rearranged amorphous Si3N4 with F and NH, recoil ejection of N from the surface, nitrogen at a depth of 1.35 Å from the slab's highest atom, attached through 3 N–Si bonds, recoiling perpendicularly outward, 0 K, 1.16 nm² cell by DFT (r2SCAN) (remark: not checked against measurements; a learned potential made the glass) => unrelaxed removal energy of neutral N (all atoms fixed) 9.56 eV
rearranged form of α-cristobalite SiO2(101) with NH2, recoil ejection of H from the surface, momentum imparted along the outward normal to the topmost atom, H, held to the surface by 1 H-N bond, 1.63 nm² surface cell at 0 K by HSE06 on r2SCAN geometries (remark: not checked against measurements) => unrelaxed removal energy of neutral H (all atoms fixed) 5.17 eV